DFT (PBEsol) predicts that LiNbRhGa (F4̄3m) (remark: without LO-TO splitting) has an ω_max(Γ) of 439 cm-1. PET-OMAD-S (machine-learned potential) predicts that In3GaAlSb5 (R3m) (+4.5% shear strain between [0001] and [1-100]) (remark: without LO-TO splitting) has an ω_max(Γ) of 307 cm-1. DFT (r2SCAN) gives VTaO5 (C2/c) (remark: without LO-TO splitting) an ω_max(Γ) of 1025 cm-1. r2SCAN+D3(BJ) predicts that Cu₂SnBr₆ (R3̄) (remark: without LO-TO splitting) has an ω_max(Γ) of 209 cm-1.